Calculated properties

When an O atom (bonded to 3 In at 2.09 to 2.24 Å) in amorphous In2O3 (defect-free, quenched sample 3) is calculated with LAK on r2SCAN geometries (remark: such values missed their lab check; a learned potential made the glass; the sign means little, as η is near 1), the NQCC C_Q for ¹⁷O is -4.26 MHz. When an O atom (bonded to 1 In and 2 Zn; 1.57 Å from the defect) at interstitial H (charge +1; as a hydroxyl; nearest metals Zn at 2.3 Å, Zn at 2.3 Å, Zn at 2.6 Å, Zn at 2.6 Å and In at 2.8 Å) in am-InGaZnO$_{4}$ is calculated with HSE06 on r2SCAN geometries (remark: such values missed their lab check; a learned potential made the glass), the NQCC C_Q for ¹⁷O is 4.54 MHz. We ran HSE06 on r2SCAN geometries on an O atom (bonded to 3 In and 1 Zn; 2.28 Å from the defect) at interstitial H (charge +1; as a hydroxyl; nearest metals Zn at 2.5 Å, In at 2.6 Å, In at 2.6 Å, Zn at 2.6 Å and Zn at 2.9 Å) in indium zinc oxide (amorphous, 1 In per 1 Zn) (remark: such values missed their lab check; a learned potential made the glass; includes a lasting rearrangement of the glass) and found that its NQCC C_Q for ¹⁷O is -1.94 MHz. We ran LAK on r2SCAN geometries on an O atom (bonded to 1 In, 2 Ga and 1 Zn; 2.87 Å from the defect) at an O vacancy holding one H (charge +1; as H on metal; the missing O was bonded to 1 In, 1 Ga and 1 Zn; nearest metals Ga at 1.8 Å, Zn at 2.0 Å, In at 2.5 Å, Zn at 3.3 Å and In at 3.8 Å) in a-In–Ga–Zn–O with cation ratio In:Ga:Zn = 5:1:6 (remark: such values missed their lab check; a learned potential made the glass) and found that its NQCC C_Q for ¹⁷O is 2.70 MHz. We ran HSE06 on r2SCAN geometries on an O atom (bonded to 2 Ga and 1 Zn; 3.18 Å from the defect) at an O vacancy (charge 0; the missing O was bonded to 2 Ga and 2 Zn; nearest metals Ga at 1.4 Å, Ga at 1.6 Å, Zn at 2.3 Å, Zn at 2.8 Å and Zn at 2.9 Å) in gallium zinc oxide (amorphous, 1 Ga per 1 Zn) (remark: such values missed their lab check; a learned potential made the glass) and found that its NQCC C_Q for ¹⁷O is 5.15 MHz. When an O atom (bonded to 3 Ga at 1.84 to 1.95 Å) in amorphous In-Ga-Zn oxide (In:Ga:Zn = 2:3:1) (defect-free, quenched sample 2) is calculated with r2SCAN meta-GGA (remark: such values missed their lab check; a learned potential made the glass), the NQCC C_Q for ¹⁷O is 6.08 MHz and the quadrupolar asymmetry is 0.43. When an O atom (bonded to 2 In and 2 Zn; 3.13 Å from the defect) at an O vacancy holding one H (charge +1; as H on metal; the missing O was bonded to 2 In and 1 Ga; nearest metals Ga at 1.7 Å, In at 2.2 Å, In at 2.3 Å, Zn at 2.7 Å and Zn at 3.5 Å) in amorphous In-Ga-Zn oxide (In:Ga:Zn = 4:2:3) is calculated with HSE06 on r2SCAN geometries (remark: such values missed their lab check; a learned potential made the glass), the NQCC C_Q for ¹⁷O is -2.19 MHz. We ran r2SCAN meta-GGA on an O atom (bonded to 3 Ga; 2.62 Å from the defect) at interstitial H (charge -1; as a hydroxyl; nearest metals Ga at 2.3 Å, Zn at 2.8 Å, Ga at 3.0 Å, Ga at 3.1 Å and Ga at 3.1 Å) in gallium zinc oxide (amorphous, 5 Ga per 1 Zn) (remark: such values missed their lab check; a learned potential made the glass; metals trap two of the electrons, and in HSE06 such forms are almost never as stable as charge +1) and found that its NQCC C_Q for ¹⁷O is 5.10 MHz and its quadrupolar asymmetry is 0.79.